With DFT-r2SCAN, we obtain for FeCoBi2O6 (space group P4mm) a ΔH_f of -1.36 eV per atom.

With DFT-PBE, we obtain for AuAgF7 (space group Imma) an atomic volume of 18.5 Å^3/atom.

Calculations on Al12Li7 (space group F-43m) with DFT-r2SCAN yield a ρ of 1.71 g/cm^3, a cohesive energy per atom of 2.80 eV per atom and an electronic density of states at the Fermi level N(E_F) of 0.49 per eV per atom.

With r²SCAN+U, we obtain for MgSeO3·H2O (space group P1) a ΔH_f of -1.59 eV per atom.